Computed values

| Crystal | Space group | Method | Result |
|---|---|---|---|
| CaCu2Se2 | P-3m1 | OFR2 | hole effective mass (harmonic mean over directions) 0.288 m0 |
| SrMgTe$_{2}$ | R$\bar{3}$m | MGGAC | hole effective mass (harmonic mean over directions) 0.410 m0 |
| CdMg$_{3}$S$_{2}$Te$_{2}$ | Pm | PBEsol | hole effective mass (harmonic mean over directions) 0.402 m0; Voigt–Reuss–Hill shear modulus 14.44 GPa; VRH-averaged elastic modulus E 39.10 GPa; ν$_{H}$ 0.354; polycrystalline longitudinal elastic wave velocity v$_{l}$ 4.131 km/s |
| BaInGeH | P3m1 | mTASK | hole effective mass (harmonic mean over directions) 0.102 m0 |